- La2MgSb4 (space group P-4m2): r2SCAN theoretical density 6.04 g/cm3, energy relative to competing phases 27 meV per atom, crystal binding energy relative to isolated atoms 3.81 eV/atom, total density of states (TDOS) at E_F 0.21 per eV per atom